First-principles data

Crystal	Case	Method	Remark	Binding energy (positive if bound) relative to 2 separate atoms of interstitial H 5.1 Å into the GaN (Fermi level at the VBM of GaN) [eV]
Ga vacancy with added 2 H near the interface of Al2SiO5 on GaN(0001)	in the GaN, 3.5 Å away from interface 1 with Al2SiO5, gallium face (0001)	DFT-HSE06	one site in one model; the defect moves or rebonds away from this site; includes a wider rearrangement of the stack; an unsure charge correction; not checked against measurements	1.78